isolated neutral Cd–Lu diatomic system, unrestricted formalism, lowest electronic state obtained; scalar-relativistic r2SCAN; excess of α over β electrons at an interatomic distance of 0.4 Å: 3; excess of α over β electrons at an interatomic distance of 0.45 Å: 5; excess of α over β electrons at an interatomic distance of 0.5 Å: 5; excess of α over β electrons at an interatomic distance of 0.6 Å: 5; excess of α over β electrons at an interatomic distance of 0.7 Å: 3; excess of α over β electrons at an interatomic distance of 0.8 Å: 3
gaseous Al(OMe)3, name: trimethoxoaluminium; ωB97M-V without VV10//ωB97X-D3(BJ); μ_tot: 0.03 D
amorphous Ga2O3, Ga atom (neighbours O at 1.82, 1.84, 1.89 and 1.91 Å; nearest metal Ga at 2.82 Å; 5.13 Å from the defect) at an O vacancy holding one H (charge 0; as H on metal; the missing O was bonded to 3 Ga; nearest metals Ga at 1.9 Å, Ga at 2.0 Å, Ga at 2.4 Å, Ga at 3.4 Å and Ga at 3.6 Å); HSE06 on r2SCAN geometries (remark: not checked against measurements; a learned potential made the glass; it may ionize in a larger cell; this method's Ga and In couplings were 30 to 70% too small in two measured radicals; the isotropic part lacks core polarization; this form is never the stable one in HSE06); isotropic average Tr(A)/3 of the ⁶⁹Ga hyperfine tensor: 114 MHz; ⁶⁹Ga hyperfine tensor principal component with the smallest absolute value: 112 MHz; ⁶⁹Ga hyperfine tensor eigenvalue of second-largest magnitude: 113 MHz; principal value of A(⁶⁹Ga) with the largest magnitude: 116 MHz
amorphous Al₂O₃ with 7.2 OH per 100 Å² of surface, Mo(C6H6)2 adsorbed on a full inhibitor layer of (dimethylamino)trimethylsilane (bound by SiMe3(NMe2) + H* → SiC3H9* + C2H7N; 2.7 per nm²), 1.11 nm² supercell; r2SCAN+rVV10 (remark: one patch of a glass that a learned potential made; the slab has a lower form); shortest distance from the molecule's C to an inhibitor's H: 2.71 Å; precursor Mo height relative to the top of the undisturbed layer (highest heavy atom): 1.9 Å; net QTAIM (Bader) charge of the adsorbed species: 0.01 e
the gas-phase dissociative ionization e⁻ + Fe(NO)2 → Fe(NO)⁺ + NO + 2 e⁻; r2SCAN-D4//ωB97X-D3(BJ) (remark: not checked against measurements); thermodynamic threshold (T = 0 K): 9.99 eV
the reaction cyclo[C(CH2CH3)CHCH(O)CHCH]* + O* → cyclo[C(CHCH3)CHCH(O)CHCH]* + OH* on Ru(10-11); r2SCAN+rVV10//rev-vdW-DF2 (remark: the same calculation in rev-vdW-DF2 missed its lab check); energy barrier measured from the isolated adsorbed reactants: 1.26 eV
isolated neutral H–C diatomic system, lowest-energy electronic solution found, interaction potential in units of the bare nucleus–nucleus Coulomb energy; scalar-relativistic r2SCAN (remark: not checked against measurements); Coulomb screening function at an internuclear distance of 0.25 Å: 0.372; Coulomb screening function at an internuclear distance of 0.3 Å: 0.311; Coulomb screening function at an internuclear distance of 0.35 Å: 0.255; Coulomb screening function at an internuclear distance of 0.4 Å: 0.206; Coulomb screening function at an internuclear distance of 0.45 Å: 0.162; Coulomb screening function at an internuclear distance of 0.5 Å: 0.124
SiO₂ over Si₃N₄ (model #2), N atom (bonded to 3 Si at 1.71 to 1.73 Å; 1.7 Å from the defect's centre; 6.2 Å into the amorphous Si3N4 from the interface) at a Si dangling bond (backed by three N) (charge -1; 5.4 Å into the amorphous Si3N4 from the interface) in a stack; PBEsol ΔSCF on HSE06 geometries (remark: atoms' shifts narrowly missed their lab check; one small model of the interface; the defect has rebonded away from its first site); N 1s final-state shift, referenced to the mean peak position in the interior of the pristine amorphous Si₃N₄: 0.06 eV
otherwise H-terminated Si(001)-(2×1), reaction SiHCl3(g) → SiHCl2* + Cl* (dissociative adsorption; SiHCl2 goes to the C atom and Cl to the Si atom) at the two atoms of one dimer (bare Si and bare C), 2.36 nm² surface cell; transition-state theory on rev-vdW-DF2//r2SCAN+rVV10 (remark: r2SCAN+rVV10 missed its lab check on barriers); log10[k(800 °C)/s⁻¹], starting from the adsorbed state: 10.9; log10[k(1000 °C)/s⁻¹], starting from the adsorbed state: 11.1
tetragonal (P4mm) KNbO₃(001) sandwiched between SrO-terminated SrIrO₃(001) electrodes under short-circuit conditions, 17-cation-layer film, NbO₂ termination, SrIrO₃ (cubic perovskite) strained to the film lattice, abrupt monodomain model; RPBE on r2SCAN+rVV10 geometries (remark: not checked against measurements; sensitive to the k-mesh; carriers spilled into the film in r2SCAN+rVV10, so barriers and fields reflect a pinned band edge, not the interface); out-of-plane electric field Ez inside the film (negative if antiparallel to P): -1.5 MV/cm
N-doped amorphous In-Ga-O (one N_O, In:Ga = 1:2), O site, original bond lengths 1.83 Å (Ga), 2.06 Å (In), 2.15 Å (In); DD-PBE0 (remark: a learned potential made the glass; not checked against measurements, and a related check on crystals missed; a single hole may be bound too weakly; one site in one model); (+1/0) thermodynamic transition level below the conduction band edge: 0.86 eV; (0/-1) thermodynamic transition level below the conduction band edge: 1.91 eV; (+1/0) thermodynamic transition level above the valence band edge: 3.06 eV; (0/-1) thermodynamic transition level above the valence band edge: 2.01 eV
gas-phase dissociative electron attachment e⁻ + ZnMe(SMe) → ZnMe + SMe⁻; r2SCAN-D4//ωB97X-D3(BJ) (remark: not checked against measurements); thermodynamic threshold (T = 0 K): 1.60 eV
am-InGaZnO₄, O atom (bonded to 2 In and 1 Zn; 3.52 Å from the defect) at an O vacancy (charge +2; the missing O was bonded to 2 In, 1 Ga and 1 Zn; nearest metals Ga at 2.2 Å, Zn at 2.4 Å, In at 2.4 Å, In at 3.0 Å and Zn at 3.4 Å); r2SCAN (remark: not checked against measurements; a learned potential made the glass; without the cell's charged background, about 0.2 eV higher per unit of positive charge; with the core hole its sign may differ); initial-state O 1s binding energy relative to the average for oxygen in the defect-free film: -0.32 eV; initial-state O 1s core-level binding energy shift relative to the same atom in the defect-free structure: 0.08 eV
amorphous HfSiO4, reaction Si-O + H2 → Si-H + H-O of one molecule with one Si-O bond, at one 1.6 Å bond picked for a low product, with the attacked Si bonded to 4 O, and the leaving O to 2 Si at an angle of 130° to the bond; PBE0-D3(BJ) on r2SCAN+rVV10 geometries (remark: barely checked against measurements; a learned potential made the glass; probably about 0.2 eV too low, to judge by coupled cluster on molecules; the search is unsure in glasses with a metal; the attacked bond doesn't fully break); ETS (vs. free gas + empty glass): 1.55 eV; Ea (from the molecule's lowest state next to the bond): 1.63 eV
Mo (Im-3m), substitutional Ge dopant; PBEsol (remark: this method missed its lab check); change in defect formation energy at -1.5% volumetric strain under hydrostatic deformation: -44 meV; change in defect formation energy at +1.5% volumetric strain under hydrostatic deformation: 37 meV; formation energy relative to the unstrained crystal at -2% biaxial strain in the (110) plane: -79 meV; formation energy relative to the unstrained crystal at +2% biaxial strain in the (110) plane: 40 meV; formation energy change ΔE_form (uniaxial stress ∥ [100], -1% strain): -20 meV; formation energy change ΔE_form (uniaxial stress ∥ [100], +1% strain): 7 meV
hydroxylated bixbyite Y2O3(111), with 3.1 bridging OH per nm², after adsorbing 1.0 HF per nm², 1.94 nm² cell; r2SCAN+rVV10; mean net atomic charge (Bader) before modification, surface O that gains 1 added H neighbors: -1.46 e; q_O from Bader analysis, averaged over surface O with 1 bonded added H, after modification: -1.35 e; pre-modification average O–Y back-bond distance (bonds that remain unbroken) at surface O sites that bind 1 added H: 2.214 Å; mean O–Y back-bond length after modification, intact back bonds of surface O bonded to 1 added H: 2.483 Å
(101) surface of α-cristobalite SiO₂ with a single-silanol density of 4.9 nm⁻², surface O atom (bonded to H and Si, and to Hf of the adsorbate; level with the adsorbate-free surface's top heavy atom) beside the adsorbed product of the step O-HfCl3* + iPrOH → O-HfCl2(OiPr)* + HCl (earlier: HfCl4 binds at O-H and loses Cl as HCl), adsorbed at a surface density of 0.61 × 10¹⁴ per cm²; HSE06 ΔSCF on r2SCAN+rVV10 geometries (remark: its lab check passed, but had no case like this; the product may have lower forms); O 1s core ionization energy (relative to the vacuum level of the surface with no adsorbate, calibrated using one experimental peak): 539.26 eV; O 1s binding energy shift relative to the substrate peak: 1.30 eV
In-Ga-Zn oxide (amorphous, 4:1:1 metal atomic ratio), H atom (neighbours In at 1.80 Å (which has 4 O), In at 2.29 Å (5 O); nearest O at 2.64 and 2.67 Å) at an O vacancy holding two H (charge +2; as one H on metal and a hydroxyl; the missing O was bonded to 2 In, 1 Ga and 1 Zn; nearest metals In at 1.6 Å, Ga at 2.4 Å, In at 2.5 Å, Zn at 2.8 Å and In at 3.7 Å); r2SCAN (remark: such values missed their lab check, which had only other elements; a learned potential made the glass); ²H quadrupole coupling constant C_Q: 0.050 MHz; electric field gradient asymmetry parameter: 0.18
a-In-Zn-O (cation ratio In:Zn = 2:1), In atom (bonded to 6 O; 4.00 Å from the defect) at an O vacancy holding one H (charge -1; as H on metal; the missing O was bonded to 3 In and 1 Zn; nearest metals In at 1.8 Å, In at 2.0 Å, Zn at 2.1 Å, In at 3.2 Å and In at 3.4 Å); HSE06 on r2SCAN geometries (remark: such values missed their lab check, which had only other elements; a learned potential made the glass; it may ionize in a larger cell; metals trap two of the electrons, and in HSE06 such forms are almost never as stable as charge +1; includes a lasting rearrangement of the glass); ¹¹⁵In nuclear quadrupole coupling constant (C_Q): -159 MHz
near-interface H_i at the GaN(0001)/Al₂O₃ interface, z = 0.8 Å into the GaN from interface 2, GaN N face (000-1) against Al₂O₃, coordination 1 N (q = +1) and 3 Al (q = -1); HSE06 (remark: one site in one model; a metastable level; the H stays a proton, with its electrons on the stack's own atoms; its depth differs with its charge; this method missed its lab check); thermodynamic charge transition level ε(0/-1) referenced to the GaN valence band maximum: 1.32 eV; E_CBM(GaN) − ε(0/-1): 1.89 eV; 0/-1 CTL referenced to the VBM of amorphous Al₂O₃: 2.77 eV; energy from the 0/-1 transition level up to the amorphous Al₂O₃ CBM: 2.67 eV
Cu/Cu(1 ML)/Co(0001) with the overlayer pseudomorphic, single adatom; RPBE (remark: the added element's arrangement is assumed); shortest interatomic distance to Cu at the equilibrium adsorption site (lowest in energy): 2.42 Å; vertical distance above the outermost atom of the clean surface, at the minimum-energy site: 1.92 Å; net Bader charge at the lowest-energy adsorption site: 0.05 e; size of the adatom's Hirshfeld spin moment at its lowest-energy binding site: 0.01 μ_B; energy of the hcp hollow relative to the fcc hollow: 0.011 eV
CH₃CH₂CH₂CH₂* → CH₃CH₂CH₂CH* + H* on Al/Ir-terminated IrAl(110); harmonic transition-state theory on rev-vdW-DF2 (remark: this method missed its lab check on barriers); log10 of the forward rate constant in s⁻¹ at 200 °C: 8.1; log10 of the forward rate constant in s⁻¹ at 300 °C: 9.1; log10 of the forward rate constant in s⁻¹ at 400 °C: 9.7; log10 of the reverse rate constant in s⁻¹ at 300 °C, per site at unit coverages: 7.7
isolated neutral Xe–Pb diatomic system, unrestricted formalism, lowest electronic state obtained; scalar-relativistic ωB97M-V (remark: unlike r2SCAN's); excess of α over β electrons at an interatomic distance of 0.6 Å: 2; excess of α over β electrons at an interatomic distance of 0.7 Å: 2; excess of α over β electrons at an interatomic distance of 0.9 Å: 0.00
diamond (C), substitutional F dopant, charge 0, spin 3/2, about C3v symmetry, nucleus: C with 3 C at 1.47 to 1.48 Å, with the most spin, mean of 3 alike; r2SCAN on HSE06 geometries (remark: a state with opposed spins is lower; not HSE06's ground state; in a test radical the isotropic part was over 25% off the all-electron value); ¹³C Fermi contact term a: 71.0 MHz; dipolar part of the ¹³C hyperfine interaction, (A∥ − A_iso)/2: 28.6 MHz